Relaxed structures from a DFT study of Cr on Ga's site at the Ga core of the perfect 60° dislocation in GaAs (F-43m)

They can include metastable forms and reference structures, such as a clean host or a free molecule. Learned potentials proposed many of the starting structures, and made any amorphous part.

The defect in the dipole's cell (As288CrGa287, net moment 3 μB), relaxed in r2SCAN:
576
Lattice="18.9511 -19.7375 -0.8986 22.6495 19.7375 0.508 0 0 16.0337" pbc="T T T"
As 24.848 -0.421 -0.229
Ga 27.092 0.472 -0.235
As 23.024 -3.702 0.008
Ga 18.339 -2.88 -0.003
Ga 25.328 -2.854 0.012
Ga 23.186 -6.164 0.139
As 16.102 -3.754 0.087
As 20.64 -16.861 0.216
Ga 23.023 -16.025 0.21
As 23.189 -13.558 0.238
As 25.607 -10.273 0.23
Ga 20.931 -9.448 0.224
As 20.879 -6.988 0.163
As 27.955 -6.92 0.201
Ga 16.268 -6.195 0.225
As 30.313 -3.451 0.175
Ga 16.12 -16.026 0.282
As 16.274 -13.573 0.335
Ga 25.554 -12.765 0.252
Ga 18.581 -12.736 0.271
As 18.626 -10.281 0.27
Ga 27.952 -9.44 0.268
Ga 30.294 -6.006 0.266
Ga 14.064 -9.484 0.391
As 14.01 -7.061 0.393
Ga 11.643 -3.017 0.42
As 11.136 -0.642 0.388
As 11.779 -10.299 0.516
Ga 32.815 -2.757 0.478
Ga 9.474 -6.37 0.625
As 7.161 -7.052 0.73
As 9.469 -3.988 0.749
As 40.404 -0.436 0.671
Ga 35.872 0.496 0.734
As 33.356 -0.313 0.793
Ga 5.165 -2.859 0.88
As 36.442 2.9 0.861
Cr 30.765 0.586 0.983
Ga 32.116 3.93 1.02
Ga 34.432 7.029 0.969
As 5.704 -0.442 1.077
Ga 8.132 0.329 1.072
Ga 1.185 0.442 1.053
As 8.821 2.742 1.14
As 29.93 2.929 1.126
As 32.118 6.329 1.063
As 11.315 6.001 1.249
Ga 27.572 7.061 1.248
Ga 29.815 10.278 1.169
Ga 11.359 3.449 1.265
As 25.32 6.183 1.349
Ga 13.653 6.92 1.325
As 13.657 9.443 1.273
As 27.527 9.484 1.263
Ga 16.001 10.27 1.348
Ga 25.331 13.584 1.343
Ga 25.467 3.736 1.397
As 18.408 6.151 1.405
Ga 20.714 6.98 1.401
As 20.67 9.443 1.376
Ga 22.975 10.278 1.352
As 23.026 12.736 1.383
As 16.059 12.761 1.354
Ga 18.419 13.556 1.398
As 25.498 16.037 1.424
As 14.448 -0.544 1.546
As 16.256 2.833 1.46
As 23.227 2.86 1.5
Ga 18.56 3.684 1.489
As 18.607 16.023 1.462
Ga 20.983 16.862 1.47
As 21.379 -0.437 1.747
As 28.527 -0.203 1.739
Ga 16.679 0.384 1.665
Ga 23.641 0.42 1.73
As 19.526 -3.713 2.023
Ga 21.802 -2.877 1.982
As 26.631 -3.611 2.053
Ga 14.933 -2.93 2.073
Ga 28.968 -2.669 2.098
Ga 19.536 -16.019 2.228
Ga 22.043 -12.727 2.243
As 22.1 -10.26 2.23
Ga 24.431 -9.439 2.224
As 17.424 -7.01 2.229
As 24.404 -6.958 2.158
Ga 19.703 -6.167 2.158
Ga 26.734 -6.104 2.181
As 17.195 -16.88 2.269
As 19.712 -13.56 2.267
As 29.118 -10.317 2.291
Ga 17.485 -9.456 2.279
As 31.474 -6.887 2.304
Ga 15.178 -12.724 2.354
As 15.2 -10.29 2.38
Ga 12.869 -6.265 2.415
Ga 33.847 -6.113 2.449
As 12.749 -3.852 2.403
Ga 10.636 -9.525 2.543
As 33.987 -3.621 2.497
As 10.613 -7.126 2.601
Ga 36.424 -2.863 2.568
As 36.929 -0.429 2.701
Ga 39.33 0.428 2.682
Ga 6.072 -6.21 2.758
Ga 8.457 -3.097 2.796
As 6.154 -3.778 2.859
Ga 35.439 3.799 2.897
As 2.259 -0.417 3.05
Ga 32.324 0.776 2.955
As 33.148 3.089 3.016
As 35.534 6.219 2.957
As 9.045 -0.729 3.099
Ga 4.642 0.435 3.079
As 5.202 2.862 3.11
Ga 7.652 3.62 3.139
Ga 28.81 3.797 3.138
Ga 30.99 7.101 3.09
As 30.963 9.505 3.147
As 7.76 6.112 3.162
As 28.738 6.232 3.204
Ga 10.14 6.89 3.232
As 12.669 2.704 3.308
As 24.115 9.452 3.347
Ga 12.487 10.319 3.256
Ga 26.397 10.3 3.28
As 26.425 12.737 3.331
Ga 13.146 0.233 3.428
As 26.609 2.911 3.413
Ga 14.991 3.634 3.421
As 14.88 6.121 3.352
As 21.886 6.159 3.409
Ga 17.208 6.965 3.396
Ga 24.167 7.002 3.356
As 17.179 9.444 3.36
Ga 19.509 10.263 3.38
As 19.568 12.73 3.399
Ga 21.898 13.563 3.396
Ga 24.425 16.886 3.443
As 19.774 2.858 3.516
Ga 22.05 3.702 3.485
As 22.088 16.022 3.463
As 17.906 -0.444 3.716
As 24.904 -0.415 3.749
Ga 20.168 0.411 3.707
Ga 27.153 0.51 3.654
As 23.029 -3.698 4.014
Ga 18.341 -2.878 4.004
Ga 25.334 -2.854 4.012
Ga 23.189 -6.161 4.145
As 16.104 -3.751 4.095
As 20.642 -16.861 4.223
Ga 23.024 -16.025 4.218
As 23.19 -13.557 4.246
As 25.609 -10.27 4.238
Ga 20.932 -9.446 4.231
As 20.882 -6.985 4.17
As 27.962 -6.912 4.209
Ga 16.271 -6.19 4.233
As 30.336 -3.424 4.179
Ga 16.123 -16.029 4.287
As 16.276 -13.576 4.342
Ga 25.555 -12.763 4.26
Ga 18.582 -12.736 4.278
As 18.627 -10.28 4.277
Ga 27.955 -9.434 4.275
Ga 30.3 -5.979 4.273
Ga 14.071 -9.473 4.4
As 14.014 -7.052 4.402
Ga 11.643 -3.018 4.428
As 11.136 -0.643 4.396
As 11.787 -10.279 4.527
Ga 32.855 -2.728 4.507
Ga 9.473 -6.372 4.633
As 7.161 -7.054 4.736
As 40.408 -0.435 4.675
Ga 35.89 0.461 4.721
As 9.469 -3.989 4.757
As 33.478 -0.305 4.779
Ga 5.164 -2.859 4.888
As 36.461 2.875 4.864
Ga 32.136 3.995 5.043
Ga 34.443 7.055 4.982
As 5.701 -0.442 5.085
Ga 8.13 0.33 5.08
Ga 1.186 0.442 5.059
As 8.821 2.743 5.148
As 32.13 6.378 5.083
As 29.913 3.112 5.176
Ga 27.581 7.042 5.222
Ga 29.815 10.275 5.173
Ga 11.359 3.45 5.273
As 11.316 6.002 5.257
Ga 13.653 6.922 5.333
As 13.657 9.445 5.281
As 27.53 9.47 5.256
Ga 25.458 3.739 5.412
As 18.408 6.152 5.413
As 25.322 6.183 5.355
Ga 20.715 6.981 5.409
As 20.67 9.443 5.384
Ga 16.001 10.274 5.354
Ga 22.975 10.279 5.359
As 23.025 12.736 5.391
As 16.058 12.765 5.358
Ga 18.419 13.559 5.405
Ga 25.33 13.584 5.352
As 25.497 16.037 5.433
As 16.258 2.834 5.468
As 23.222 2.859 5.503
Ga 18.561 3.685 5.495
As 18.607 16.026 5.465
Ga 20.983 16.864 5.476
As 14.448 -0.542 5.554
As 21.393 -0.436 5.742
Ga 16.68 0.386 5.672
Ga 23.66 0.421 5.708
As 28.293 -0.356 5.764
As 19.527 -3.712 6.03
Ga 21.804 -2.877 5.987
As 26.612 -3.652 6.062
Ga 14.934 -2.927 6.081
Ga 28.957 -2.763 6.117
Ga 30.28 0.905 6.084
Ga 19.537 -16.021 6.236
As 22.095 -10.266 6.237
Ga 24.426 -9.449 6.232
As 17.426 -7.009 6.237
As 24.393 -6.973 6.166
Ga 19.704 -6.166 6.166
Ga 26.719 -6.131 6.189
As 17.2 -16.882 6.275
As 19.711 -13.562 6.274
Ga 22.041 -12.731 6.251
As 29.118 -10.316 6.298
Ga 17.487 -9.455 6.287
As 31.475 -6.885 6.309
Ga 15.183 -12.724 6.361
As 15.202 -10.29 6.388
Ga 12.871 -6.26 6.424
As 12.75 -3.847 6.412
Ga 33.851 -6.121 6.461
As 34.008 -3.636 6.51
Ga 10.639 -9.515 6.554
As 10.614 -7.118 6.611
Ga 36.441 -2.862 6.581
As 36.959 -0.431 6.703
Ga 39.342 0.424 6.692
Ga 6.072 -6.211 6.765
Ga 8.457 -3.097 6.803
Ga 32.566 0.729 6.839
As 6.154 -3.779 6.866
Ga 35.462 3.795 6.888
As 33.174 3.088 7.004
As 35.542 6.217 6.961
As 9.044 -0.729 7.106
As 2.256 -0.416 7.059
Ga 4.64 0.435 7.087
As 5.202 2.863 7.118
Ga 7.652 3.62 7.147
Ga 30.993 7.126 7.108
Ga 28.76 3.915 7.175
As 7.76 6.113 7.17
As 28.716 6.318 7.236
Ga 10.139 6.89 7.24
As 30.964 9.525 7.162
As 12.67 2.705 7.316
Ga 12.487 10.321 7.263
Ga 26.401 10.289 7.28
As 26.427 12.73 7.335
Ga 13.146 0.234 7.436
As 26.602 2.913 7.427
Ga 14.992 3.635 7.429
As 14.881 6.122 7.36
As 21.889 6.158 7.416
Ga 17.209 6.966 7.403
Ga 24.169 7.004 7.364
As 17.179 9.445 7.367
As 24.115 9.453 7.355
Ga 19.509 10.265 7.388
As 19.567 12.732 7.407
Ga 21.897 13.564 7.404
As 19.774 2.857 7.524
Ga 22.049 3.7 7.494
As 22.086 16.024 7.471
Ga 24.424 16.887 7.452
As 17.912 -0.444 7.721
Ga 20.177 0.411 7.708
Ga 27.05 0.495 7.708
As 24.83 -0.433 7.775
As 23.021 -3.707 8.023
Ga 18.341 -2.878 8.012
Ga 25.326 -2.869 8.02
As 16.104 -3.751 8.103
As 20.644 -16.861 8.232
Ga 23.024 -16.026 8.227
As 25.608 -10.274 8.246
Ga 20.93 -9.45 8.239
As 20.877 -6.99 8.178
As 27.959 -6.92 8.218
Ga 16.271 -6.191 8.241
Ga 23.184 -6.17 8.154
As 30.338 -3.437 8.196
Ga 16.126 -16.032 8.293
As 16.278 -13.578 8.349
As 23.19 -13.558 8.255
Ga 25.554 -12.766 8.269
Ga 18.582 -12.738 8.286
As 18.626 -10.283 8.286
Ga 27.954 -9.44 8.284
Ga 30.3 -5.993 8.283
Ga 14.071 -9.475 8.407
As 14.014 -7.053 8.41
Ga 11.643 -3.015 8.437
As 11.136 -0.64 8.405
As 11.787 -10.283 8.534
Ga 32.871 -2.744 8.51
Ga 9.473 -6.367 8.643
As 7.16 -7.047 8.748
As 40.409 -0.435 8.692
Ga 35.911 0.447 8.723
As 9.469 -3.985 8.766
As 33.513 -0.327 8.78
Ga 5.163 -2.86 8.896
As 36.465 2.869 8.866
Ga 32.138 3.976 9.033
Ga 34.445 7.05 8.984
As 5.699 -0.442 9.094
Ga 8.13 0.329 9.088
Ga 1.186 0.441 9.072
As 32.133 6.364 9.085
As 8.82 2.742 9.157
As 29.899 3.125 9.162
Ga 29.813 10.284 9.188
Ga 11.358 3.449 9.281
As 11.315 6.002 9.265
Ga 13.653 6.921 9.341
Ga 27.563 7.074 9.261
As 13.657 9.443 9.288
As 27.523 9.493 9.279
Ga 25.452 3.74 9.426
As 18.41 6.152 9.421
As 25.316 6.185 9.369
Ga 20.716 6.981 9.417
As 20.671 9.444 9.392
Ga 16.002 10.27 9.364
Ga 22.976 10.279 9.368
As 23.025 12.737 9.399
As 16.06 12.76 9.37
Ga 18.42 13.558 9.416
Ga 25.331 13.581 9.357
As 25.496 16.036 9.44
As 16.259 2.834 9.476
As 23.216 2.859 9.517
Ga 18.562 3.685 9.504
As 18.61 16.024 9.481
Ga 20.985 16.864 9.489
As 14.451 -0.542 9.561
Ga 16.684 0.385 9.679
Ga 23.627 0.42 9.739
As 21.371 -0.44 9.76
As 28.272 -0.36 9.772
As 19.524 -3.715 10.039
Ga 21.799 -2.881 9.997
Ga 30.259 0.909 10.047
As 26.604 -3.658 10.072
Ga 14.935 -2.928 10.089
Ga 28.945 -2.771 10.121
Ga 19.538 -16.022 10.245
As 22.094 -10.268 10.246
Ga 24.424 -9.453 10.24
As 17.423 -7.011 10.245
As 24.39 -6.977 10.175
Ga 19.702 -6.169 10.175
Ga 26.716 -6.138 10.197
As 17.201 -16.883 10.283
As 19.711 -13.563 10.283
Ga 22.041 -12.733 10.26
As 29.117 -10.321 10.308
Ga 17.486 -9.457 10.295
As 31.474 -6.893 10.319
Ga 15.183 -12.725 10.367
As 15.201 -10.291 10.395
Ga 12.872 -6.261 10.432
As 12.751 -3.848 10.419
Ga 33.849 -6.127 10.471
As 34.003 -3.64 10.526
Ga 10.639 -9.517 10.56
As 10.614 -7.119 10.619
Ga 36.437 -2.865 10.594
As 36.948 -0.431 10.726
Ga 39.336 0.424 10.71
Ga 6.072 -6.208 10.776
Ga 8.457 -3.095 10.813
Ga 32.544 0.738 10.791
As 6.154 -3.776 10.876
Ga 35.463 3.794 10.884
As 33.174 3.085 11.003
As 35.541 6.216 10.965
As 9.045 -0.728 11.115
As 2.255 -0.417 11.072
Ga 4.639 0.435 11.098
As 5.2 2.862 11.128
Ga 30.996 7.118 11.111
Ga 7.651 3.619 11.156
Ga 28.764 3.895 11.193
As 7.759 6.111 11.179
As 28.722 6.304 11.248
Ga 10.139 6.888 11.249
As 30.966 9.519 11.168
As 12.67 2.704 11.324
Ga 12.487 10.314 11.271
Ga 26.394 10.302 11.3
As 26.424 12.739 11.349
Ga 13.148 0.233 11.443
As 26.6 2.912 11.44
Ga 14.992 3.634 11.437
As 14.881 6.12 11.368
As 21.886 6.158 11.428
Ga 17.21 6.964 11.412
Ga 24.165 7.003 11.378
As 17.18 9.443 11.376
As 24.113 9.454 11.366
Ga 19.509 10.263 11.397
As 19.568 12.731 11.418
Ga 21.898 13.564 11.414
As 19.773 2.858 11.536
Ga 22.049 3.702 11.509
As 22.087 16.024 11.484
Ga 24.425 16.885 11.461
As 17.906 -0.445 11.734
Ga 20.168 0.411 11.727
Ga 27.051 0.497 11.73
As 24.83 -0.433 11.788
As 23.018 -3.708 12.033
Ga 18.341 -2.879 12.022
Ga 25.322 -2.869 12.032
As 16.104 -3.752 12.112
As 20.639 -16.862 12.243
Ga 23.022 -16.027 12.237
Ga 20.929 -9.451 12.248
As 20.876 -6.99 12.187
As 27.954 -6.925 12.227
Ga 16.271 -6.192 12.25
Ga 23.182 -6.17 12.163
As 30.321 -3.451 12.202
Ga 16.127 -16.031 12.298
As 23.188 -13.56 12.264
Ga 25.553 -12.768 12.278
Ga 18.581 -12.738 12.295
As 18.625 -10.283 12.295
As 25.606 -10.277 12.255
Ga 27.952 -9.444 12.293
Ga 30.294 -6.005 12.291
As 16.276 -13.577 12.357
Ga 14.071 -9.476 12.414
As 14.014 -7.054 12.418
Ga 11.643 -3.017 12.445
As 11.138 -0.641 12.412
As 11.787 -10.283 12.541
Ga 32.836 -2.766 12.519
Ga 9.474 -6.37 12.651
As 40.4 -0.435 12.709
Ga 35.88 0.456 12.737
As 7.161 -7.051 12.755
As 9.469 -3.987 12.774
As 33.444 -0.331 12.756
Ga 5.165 -2.858 12.906
As 36.464 2.872 12.867
Ga 32.144 3.974 13.033
Ga 34.445 7.05 12.989
As 5.702 -0.442 13.103
Ga 8.132 0.33 13.097
Ga 1.182 0.441 13.084
As 32.134 6.362 13.092
As 8.821 2.742 13.166
As 29.914 3.115 13.184
Ga 29.814 10.279 13.195
Ga 11.359 3.448 13.29
As 11.315 6 13.274
Ga 13.653 6.919 13.349
Ga 27.565 7.065 13.269
As 13.657 9.441 13.297
As 27.525 9.487 13.287
As 18.408 6.151 13.431
As 25.317 6.182 13.378
Ga 20.714 6.98 13.428
As 20.67 9.443 13.401
Ga 16.002 10.268 13.373
Ga 22.974 10.279 13.378
As 23.025 12.737 13.408
As 16.061 12.757 13.379
Ga 18.419 13.558 13.427
Ga 25.33 13.584 13.371
As 16.257 2.833 13.485
As 23.223 2.861 13.529
Ga 18.56 3.684 13.514
Ga 25.463 3.736 13.451
As 18.606 16.025 13.495
As 25.497 16.037 13.45
Ga 20.982 16.863 13.5
As 14.448 -0.544 13.571
Ga 16.68 0.385 13.69
As 21.378 -0.437 13.773
As 28.271 -0.358 13.786
Ga 23.638 0.424 13.757
As 19.525 -3.714 14.048
Ga 21.801 -2.878 14.009
As 26.601 -3.654 14.081
Ga 14.934 -2.929 14.098
Ga 28.942 -2.768 14.13
Ga 24.424 -9.452 14.249
As 24.389 -6.976 14.184
Ga 19.703 -6.168 14.184
Ga 26.715 -6.134 14.205
Ga 30.209 0.954 14.214
As 17.188 -16.88 14.296
Ga 19.532 -16.022 14.255
As 19.708 -13.563 14.293
Ga 22.039 -12.733 14.269
As 22.093 -10.267 14.255
As 29.117 -10.32 14.317
Ga 17.486 -9.455 14.304
As 17.424 -7.01 14.254
As 31.472 -6.895 14.327
Ga 15.185 -12.721 14.376
As 15.201 -10.289 14.404
Ga 12.871 -6.263 14.441
As 12.75 -3.85 14.428
Ga 33.847 -6.129 14.478
As 33.992 -3.641 14.53
Ga 10.64 -9.52 14.569
As 10.614 -7.122 14.628
Ga 36.423 -2.863 14.604
As 36.904 -0.423 14.745
Ga 39.316 0.428 14.721
Ga 6.072 -6.21 14.784
Ga 8.458 -3.097 14.821
Ga 32.62 0.759 14.793
As 6.155 -3.778 14.884
Ga 35.48 3.807 14.886
As 33.192 3.105 15.007
As 35.542 6.224 14.973
As 9.046 -0.729 15.124
As 2.26 -0.417 15.078
Ga 4.643 0.435 15.106
As 5.202 2.862 15.136
Ga 30.996 7.115 15.12
Ga 7.652 3.619 15.165
Ga 28.806 3.898 15.24
As 7.759 6.112 15.188
As 30.967 9.516 15.177
As 12.669 2.704 15.333
As 28.723 6.306 15.258
Ga 10.139 6.888 15.258
Ga 12.487 10.312 15.28
Ga 26.397 10.297 15.308
As 26.631 2.899 15.445
Ga 14.991 3.634 15.446
As 14.88 6.12 15.378
As 21.887 6.157 15.436
Ga 17.208 6.964 15.421
Ga 24.166 7.004 15.386
As 17.179 9.443 15.386
As 24.114 9.454 15.374
Ga 19.508 10.262 15.406
As 19.569 12.729 15.426
As 26.426 12.735 15.357
Ga 21.898 13.562 15.423
Ga 13.146 0.233 15.453
As 19.772 2.857 15.544
Ga 22.048 3.7 15.518
As 22.088 16.022 15.491
Ga 24.425 16.886 15.47
As 17.906 -0.446 15.743
Ga 20.169 0.41 15.736
